First-principles data

When ordered InAl0.5Ga0.5O3 (space group R3) is calculated with SCAN, the calculated min. direct gap is 2.628 eV.